[r2SCAN+rVV10] Ni(111) clean surface, reaction SiMe3(NMe2) → SiMe3* + NMe2* (dissociative adsorption), lateral cell area of 0.83 nm² (remark: other bonds change too; the saddle covers only part of the step; the saddle may be that of another motion): QTAIM (Bader) charge of the reacting Ni atom at the transition state = 0.17 e, QTAIM (Bader) charge of the reacting Si atom at the transition state = 2.73 e, QTAIM (Bader) charge of the reacting N atom at the transition state = -1.39 e
[harmonic transition-state theory on r2SCAN+rVV10//rev-vdW-DF2] reaction AlH2(EtCp)* → AlH(EtCp)* + H* on Al-terminated Ni2Al3(10-11) (remark: the same calculation in rev-vdW-DF2 missed its lab check on barriers): lg(k_rev/s⁻¹) at 300 °C, site-normalised, unit coverages = 10.2, log10 of the reaction probability per gas-surface collision at 300 °C = 0.0
[RPBE//rev-vdW-DF2] formation of CH2CH2I* and H* from CH3CH2I* on the Mo(110) slab with Cp preadsorbed at a surface density of 2.3 nm⁻², lateral cell area: 1.75 nm² (remark: the saddle is mainly another motion than the bond's breaking; further bonds break past the saddle): reaction barrier measured from the adsorbed reactant = 0.28 eV
[HSE06 ΔSCF on r2SCAN+rVV10 geometries] hydroxylated (0001) surface of wurtzite ZnO with 5.6 bridging OH groups per nm², surface Zn atom (bonded to 4 O; 1.4 Å below the adsorbate-free surface's top heavy atom) beside the adsorbed product of the step O-ZnEt* + OH → O-Zn(OH)* + Et (earlier: ZnEt2 binds at O-H and loses Et as C2H6), coverage 0.92 × 10¹⁴ cm⁻² (remark: its lab check passed, but had no case like this; the slab has an unscreened polarization field; the slab's own field lowers the top's lines by roughly 0.2 eV against the substrate's; the product may have lower forms): Zn 2p3/2 core-level shift with respect to the substrate line = 0.78 eV
[DD-RSH-CAM] 2H-molybdenum disulfide (P63/mmc, #194), gold at the molybdenum position (remark: spin-orbit coupling matters here, and is left out; less sure for a partly filled d or f shell): E_c − ε(0/-) = 0.70 eV
[r2SCAN meta-GGA] polar orthorhombic (Pca21) ZrO2 with Mg on 6.25% of the cation sites and Ta on 12.5% of the cation sites, stress-free, one quasi-random Zr26Ta4Mg2O64 cell (remark: not checked against measurements): mean optical dielectric constant = 5.02
[r2SCAN meta-GGA] H transport along the coincidence interface of Mo(110) with TiN(111), N-terminated, coincidence-site match of 14:13 surface cells, θ = 0.8°, TiN strain 0.2%, -2.7% (remark: this method missed its lab check; an idealized interface): interstitial H migration energy along [-111] = 0.71 eV, interstitial H migration energy along [1-12] = 0.71 eV
[RPBE on r2SCAN geometries] V on W's site in amorphous W36Si14N50, mean over sites (remark: not checked against measurements; a learned potential made the glass; some hops differ from the host atom's; sites were chosen for an easy hop of the host's atom): impurity–vacancy binding energy with a neighboring V_W (positive values mean attraction) = -0.14 eV
[LDA on PBEsol geometries] Al3Sc (scandium trialuminide) (Pm-3m, #221), silver atoms randomly occupying aluminum lattice sites, concentration 16% on the aluminum sublattice, 12.0 per 100 sites overall: g(E_F), electronic density of states per atom at the Fermi level = 0.36 states/(eV atom)
[transition-state theory on rev-vdW-DF2//r2SCAN+rVV10] hydroxyl-terminated hexagonal La2O3(0001) with a surface OH density of 10.0 nm⁻², reaction O-Ta(NMe2)4* + H2O → O-Ta(NMe2)3(OH)* + HNMe2 (co-reactant's ligand exchange; following O-H* + Ta(NMe2)5 → O-Ta(NMe2)4* + HNMe2; the grafted Ta is bonded to one O of the surface), lateral cell area of 1.20 nm² (remark: r2SCAN+rVV10 missed its lab check on barriers; a higher saddle may lie on the way; the barrier may be largely the molecule's release from another site): log10 of the rate in s⁻¹ per unoccupied site for gas-phase reactant at 1 Torr crossing the barrier at 100 °C = 1.4, log10 of the rate in s⁻¹ per unoccupied site for gas-phase reactant at 1 Torr crossing the barrier at 200 °C = 1.6, log10 of the rate in s⁻¹ per unoccupied site for gas-phase reactant at 1 Torr crossing the barrier at 300 °C = 1.7, log10 of the rate in s⁻¹ per unoccupied site for gas-phase reactant at 1 Torr crossing the barrier at 400 °C = 1.8, log₁₀ of the first-order rate constant for reaction from the adsorbed state, in s⁻¹, at 100 °C = 2.0, log₁₀ of the first-order rate constant for reaction from the adsorbed state, in s⁻¹, at 200 °C = 4.3
[r2SCAN+rVV10 on rev-vdW-DF2 geometries] bare (100)-oriented TiN surface, ordered monolayer of the carboxylic acid C7HF5O2 (R-COOH → RCOO* + ½ H2, R = pentafluorophenyl), Γ = 2.8 molecules nm⁻², 1/cell (remark: this kind of calculation missed its lab check; such changes were mostly too negative): work function change upon coating = 1.23 eV
[harmonic transition-state theory on r2SCAN+rVV10//rev-vdW-DF2] reaction Ir(C2H4)2(Cp)* → Ir(C2H4)(Cp)* + C2H4* on Ir(211) precovered with 7.7 NH per nm², lateral cell area: 1.82 nm² (remark: the same calculation in rev-vdW-DF2 missed its lab check on clean surfaces' barriers; an adsorbate's ring lies on the surface, and has nearly left its metal; the barrier may be too high, as the path starts above the reactants' lowest state; DFT didn't follow the whole path; may be too fast, as any rise to the separated fragments isn't counted): log10 of the forward rate coefficient in s⁻¹ at 200 °C = 5.2, log10 of the forward rate coefficient in s⁻¹ at 300 °C = 6.5, log10 of the forward rate coefficient in s⁻¹ at 400 °C = 7.5